SiH3Cl* → SiH2Cl* + H* on F-precovered, Si-terminated tetragonal MoSi2(112) (16.9 F/nm²) (slab cell with a surface area of 1.24 nm²) was studied in harmonic transition-state theory on r2SCAN+rVV10//rev-vdW-DF2 (remark: the same calculation in rev-vdW-DF2 missed its lab check on clean surfaces' barriers; the surface itself rearranges; the layer has a lower arrangement that the search missed; the layer rearranges into a higher form than its reference, and a lower one may exist; may include a further rebuilding of the surface), where its log10(k_1/s⁻¹), forward step, T = 200 °C equals -6.1, its log10(k_1/s⁻¹), forward step, T = 300 °C equals -3.1 and its log10(k_1/s⁻¹), forward step, T = 400 °C equals -1.0. the dissociation of adsorbed Ir(CH2CHCH2)(CO)3 into adsorbed Ir(CH2CCH2)(CO)3 and H on NH-precovered Ir(111) (5.6 NH per nm²) (slab cell with a surface area of 1.61 nm²) was studied in harmonic transition-state theory on r2SCAN+rVV10//rev-vdW-DF2 (remark: the same calculation in rev-vdW-DF2 missed its lab check on clean surfaces' barriers; a bond is so stretched that an adsorbate may be little more than its pieces; a ligand is bound by another atom than usual; the layer rearranges into a higher form than its reference, and a lower one may exist; an adsorbed state may be short-lived; the layer has a lower arrangement that the search missed; the search may have missed a lower arrangement of the layer; may be too fast, as any rise to the separated fragments isn't counted), where its log10(k_1/s⁻¹), forward step, T = 200 °C equals 11.4, its log10(k_1/s⁻¹), forward step, T = 300 °C equals 11.7 and its log10(k_1/s⁻¹), forward step, T = 400 °C equals 11.9. Within harmonic transition-state theory on RPBE//rev-vdW-DF2, the reaction (CH3)3CNH2* → CH3C(CH2)(CH3)NH2* + H* on Mo(110) precovered with 8.0 Cl per nm² (1.12 nm² cell) (remark: the layer rearranges into a higher form than its reference, and a lower one may exist; the barrier may be too high, as the path starts above the reactants' lowest state; may be too fast, as any rise to the separated fragments isn't counted; the reactant is unbound in this method, so this means little) is found to have a log10(k_1/s⁻¹), forward step, T = 200 °C of -7.5, a log10(k_1/s⁻¹), forward step, T = 300 °C of -4.2 and a log10(k_1/s⁻¹), forward step, T = 400 °C of -1.8. cyclo[CH(CH3)CH2CH2CH2CH2]* splitting into cyclo[C(CH3)CH2CH2CH2CH2]* and H* on Si-terminated HfSi(210) (lattice axes b < c < a) was studied in harmonic transition-state theory on rev-vdW-DF2 (remark: this method missed its lab check on barriers), where its log10(k_1/s⁻¹), forward step, T = 200 °C equals 2.7, its log10(k_1/s⁻¹), forward step, T = 300 °C equals 4.3, its log10(k_1/s⁻¹), forward step, T = 400 °C equals 5.5, its log10(k_rev/s⁻¹) at 300 °C, per site at unit coverages equals 9.0 and its log10 of the reaction probability per gas-surface collision at 300 °C equals -6.9. Within harmonic transition-state theory on optB88-vdW//rev-vdW-DF2, the reaction Cu(P(CH3)3)(Cp)* → Cu(cyclo[CCHCHCHCH])(P(CH3)3)* + H* on Al-terminated θ-CuAl2(001) precovered with 6.6 CH3 per nm² (slab cell with a surface area of 1.83 nm²) (remark: the same calculation in rev-vdW-DF2 missed its lab check on clean surfaces' barriers; the surface itself rearranges; the layer rearranges into a higher form than its reference, and a lower one may exist; may be too fast, as any rise to the separated fragments isn't counted) is found to have a log10(k_1/s⁻¹), forward step, T = 200 °C of 0.8, a log10(k_1/s⁻¹), forward step, T = 300 °C of 2.7 and a log10(k_1/s⁻¹), forward step, T = 400 °C of 4.0. Within harmonic transition-state theory on r2SCAN+rVV10//rev-vdW-DF2, the reaction Al(CH2CHCH2)(N(CH3)2)* → Al(N(CH3)2)* + CH2CHCH2* on Al-terminated Ni2Al3(10-11) (remark: the same calculation in rev-vdW-DF2 missed its lab check on barriers; the barrier may be too low, as DFT didn't follow the whole path) is found to have a log10(k_1/s⁻¹), forward step, T = 200 °C of 0.9, a log10(k_1/s⁻¹), forward step, T = 300 °C of 3.1, a log10(k_1/s⁻¹), forward step, T = 400 °C of 4.7 and a log10(k_rev/s⁻¹) at 300 °C, per site at unit coverages of 4.4. H loss from adsorbed Si3H8 to give SiH3SiHSiH3* and H* on the Ni/Si termination of NiSi(111) after preadsorption of 8.6 CO/nm² (slab cell with a surface area of 1.16 nm²) was studied in harmonic transition-state theory on RPBE//rev-vdW-DF2 (remark: the surface itself rearranges; the barrier may be too high, as the path starts above the reactants' lowest state; the layer rearranges into a higher form than its reference, and a lower one may exist; the reactant is unbound in this method, so this means little), where its log10(k_1/s⁻¹), forward step, T = 200 °C equals -17.2, its log10(k_1/s⁻¹), forward step, T = 300 °C equals -12.4 and its log10(k_1/s⁻¹), forward step, T = 400 °C equals -8.9. the dissociation of adsorbed COOH into adsorbed CO and OH on Si-terminated ZrSi2(021) (lattice parameters c < a < b) was studied in harmonic transition-state theory on RPBE//rev-vdW-DF2 (remark: the barrier may be too low, as DFT didn't follow the whole path), where its log10(k_1/s⁻¹), forward step, T = 200 °C equals 7.2, its log10(k_1/s⁻¹), forward step, T = 300 °C equals 8.4, its log10(k_1/s⁻¹), forward step, T = 400 °C equals 9.4 and its log10(k_rev/s⁻¹) at 300 °C, per site at unit coverages equals 1.1. the reaction Al(CH3CH(CH2)CH3)2F* → Al(CH3CH(CH2)CH3)F* + CH3CH(CH2)CH3* on Al-terminated D023-ZrAl3(110) was studied in harmonic transition-state theory on rev-vdW-DF2 (remark: this method missed its lab check on barriers), where its log10(k_1/s⁻¹), forward step, T = 200 °C equals 12.3, its log10(k_1/s⁻¹), forward step, T = 300 °C equals 12.3, its log10(k_1/s⁻¹), forward step, T = 400 °C equals 12.4, its log10(k_rev/s⁻¹) at 300 °C, per site at unit coverages equals 10.3 and its log10 of the reaction probability per gas-surface collision at 300 °C equals 0.0. Within harmonic transition-state theory on optB88-vdW//rev-vdW-DF2, *Hf(NH)Br2 + *H → *Hf(NH)Br + *HBr on the mixed Hf/N-terminated HfN(100) surface (remark: the same calculation in rev-vdW-DF2 missed its lab check on barriers; freeing the products takes more than this barrier; the path's real top is probably higher; only an estimate, as no saddle converged; a reactant or product has no intact minimum) is found to have a log₁₀(k_1/s⁻¹), forward step, per site with θ = 1 for each adsorbed reactant, T = 200 °C of -15.7, a log₁₀(k_1/s⁻¹), forward step, per site with θ = 1 for each adsorbed reactant, T = 300 °C of -10.5 and a log₁₀(k_1/s⁻¹), forward step, per site with θ = 1 for each adsorbed reactant, T = 400 °C of -6.8. the reaction Pt(CH3)2(CO)2* → Pt(CH3)(CO)2* + CH3* on Pt(111) was studied in harmonic transition-state theory on r2SCAN+rVV10//rev-vdW-DF2 (remark: the same calculation in rev-vdW-DF2 missed its lab check on barriers), where its log10(k_1/s⁻¹), forward step, T = 200 °C equals 6.5, its log10(k_1/s⁻¹), forward step, T = 300 °C equals 7.6, its log10(k_1/s⁻¹), forward step, T = 400 °C equals 8.3 and its log10 of the reaction probability per gas-surface collision at 300 °C equals 0.0. the reaction Si3H8* → SiH3SiH2* + SiH3* on Co/Si-terminated CoSi(100) precovered with 3.2 Me-amd per nm² (1.56 nm² cell, Me-amd: N,N'-dimethylacetamidinate) was studied in harmonic transition-state theory on optB88-vdW//rev-vdW-DF2 (remark: the same calculation in rev-vdW-DF2 missed its lab check on clean surfaces' barriers; it may split as it lands; the layer has a lower arrangement that the search missed; the barrier may be far too high, as the path may not begin at the reactant's lowest pose; the barrier may be too low, as DFT didn't follow the whole path), where its log10(k_1/s⁻¹), forward step, T = 200 °C equals -12.9, its log10(k_1/s⁻¹), forward step, T = 300 °C equals -8.8 and its log10(k_1/s⁻¹), forward step, T = 400 °C equals -6.0. the reaction SiBrI* → SiI* + Br* on Sc/Si-terminated ScSi(010) (axes c < a < b) was studied in harmonic transition-state theory on rev-vdW-DF2 (remark: this method missed its lab check on barriers; no saddle was found on the path; further bonds break past the saddle), where its log10(k_1/s⁻¹), forward step, T = 200 °C equals 11.4, its log10(k_1/s⁻¹), forward step, T = 300 °C equals 11.8, its log10(k_1/s⁻¹), forward step, T = 400 °C equals 12.1 and its log10(k_rev/s⁻¹) at 300 °C, per site at unit coverages equals -2.9. Al(CH3CH(CH2)CH3)3 + RuCl4 → Al(CH3CH(CH2)CH3)3Cl + RuCl3 (all species adsorbed, RuAl(110), Al/Ru termination) was studied in harmonic transition-state theory on r2SCAN+rVV10//rev-vdW-DF2 (remark: the same calculation in rev-vdW-DF2 missed its lab check on barriers; only an estimate, as no saddle converged; the slab's lower magnetic state isn't used; further bonds break past the saddle), where its log₁₀(k_1/s⁻¹), forward step, per site with θ = 1 for each adsorbed reactant, T = 200 °C equals -7.6, its log₁₀(k_1/s⁻¹), forward step, per site with θ = 1 for each adsorbed reactant, T = 300 °C equals -3.9, its log₁₀(k_1/s⁻¹), forward step, per site with θ = 1 for each adsorbed reactant, T = 400 °C equals -1.3 and its log10(k_rev/s⁻¹) at 300 °C, per site at unit coverages equals 7.4. the reaction Rh(C2H4)2(acac)* → Rh(CH3C(O)CHC(CH2)O)(C2H4)2* + H* on Rh(111) precovered with 15.9 Si per nm² (1.57 nm² cell, acac: acetylacetonate) was studied in harmonic transition-state theory on r2SCAN+rVV10//rev-vdW-DF2 (remark: the same calculation in rev-vdW-DF2 missed its lab check on clean surfaces' barriers; the slab's lower magnetic state isn't used), where its log10(k_1/s⁻¹), forward step, T = 200 °C equals -5.9, its log10(k_1/s⁻¹), forward step, T = 300 °C equals -2.7, its log10(k_1/s⁻¹), forward step, T = 400 °C equals -0.5, its log10(k_rev/s⁻¹) at 300 °C, per site at unit coverages equals -17.7 and its log10 of the reaction probability per gas-surface collision at 300 °C equals -12.2. Within harmonic transition-state theory on RPBE//rev-vdW-DF2, the reaction Ni(CH2CHCH2)(Cp)* → Ni(CH2CHCH2)* + (Cp)* on Al/Ni-terminated NiAl(110) precovered with 12.8 Al per nm² (slab cell with a surface area of 0.94 nm²) (remark: the surface itself rearranges; the barrier may be far too high, as the path may not begin at the reactant's lowest pose; the saddle has no imaginary mode on a rigid slab; DFT didn't follow the whole path) is found to have a log10(k_1/s⁻¹), forward step, T = 200 °C of 2.2, a log10(k_1/s⁻¹), forward step, T = 300 °C of 3.9, a log10(k_1/s⁻¹), forward step, T = 400 °C of 5.1 and a log10(k_rev/s⁻¹) at 300 °C, per site at unit coverages of -11.6.